Computed values

Formula, System, Method, Remark, Result
"Si0.5Ge0.5(100)-(2×1) fully H-terminated on the dimers, with 1.6 F per nm² on former H sites", "recoil ejection of SiF from the surface, outward-normal kick to the whole SiF group, 1 Si-Si and 2 Si-Ge bonds to the surface, Si 1.55 Å below the highest atom, 1.22 nm² cell, 0 K", r2SCAN+rVV10 on r2SCAN geometries, not checked against measurements, single-point removal energy of neutral SiF with no geometry optimization 6.22 eV
"a-InGaZnO4, initially bare, with O swapped for 2 F at 0.9 nm⁻²", "recoil ejection of GaF from the surface, kick along the outward normal to the group GaF as a whole with ligands that it shared with its neighbours, which has 3 Ga-O, 1 Ga-F and 1 F-In bonds to the surface and whose Ga lies 1.48 Å below the highest atom, 1.16 nm² cell at 0 K", PBEsol on r2SCAN geometries, not checked against measurements; a learned potential made the glass, single-point removal energy of neutral GaF with no geometry optimization 8.79 eV
"initially bare monoclinic HfO2(-111), then modified (added HBr: 0.8 per nm²)", "recoil ejection of Br from the surface, kick along the outward normal to the Br atom, which has 3 Br-Hf bonds to the surface and is outermost, 1.31 nm² cell at 0 K", r2SCAN, not checked against measurements, frozen-geometry removal energy E_rem of neutral Br 5.05 eV
initially clean W(110) with 1.2 O atoms added per nm², "recoil ejection of WO from the surface, kick along the outward normal to the group WO as a whole with ligands that it shared with its neighbours, which has 10 W-W and 2 O-W bonds to the surface and whose W lies 1.16 Å below the highest atom, 0.85 nm² cell at 0 K", PBEsol on r2SCAN geometries, the same calculation in r2SCAN missed its lab check on differences between elements' cohesive energies, single-point removal energy of neutral WO with no geometry optimization 13.62 eV
initially clean Al(110) with 1.1 O atoms added per nm², "recoil ejection of O from the surface, 0.90 nm² slab at 0 K, outermost O launched along the outward normal, 3 bonds to substrate Al", r2SCAN+rVV10 on r2SCAN geometries, the same calculation in r2SCAN missed its lab check on differences between elements' cohesive energies, frozen-geometry removal energy E_rem of neutral O 7.17 eV
Cl-substituted monolayer MoS2 (1.4 Cl per nm² on S sites), "recoil ejection of MoCl from the surface, outward kick normal to the surface on all of MoCl including shared ligands, 5 Mo-S and 2 Cl-Mo bonds to the surface, Mo 1.77 Å below the highest atom, A = 1.40 nm², T = 0 K", r2SCAN, not checked against measurements, single-point removal energy of neutral MoCl with no geometry optimization 10.73 eV
"initially bare Cu(111), then modified (added Br: 6.1 per nm²)", "recoil ejection of CuBr from the surface, kick along the outward normal to the group CuBr as a whole with ligands that it shared with its neighbours, which has 9 Cu-Cu and 2 Br-Cu bonds to the surface and whose Cu lies 2.03 Å below the highest atom, 0.66 nm² cell at 0 K", r2SCAN+rVV10 on r2SCAN geometries, the same calculation in r2SCAN missed its lab check on differences between elements' cohesive energies, single-point removal energy of neutral CuBr with no geometry optimization 5.24 eV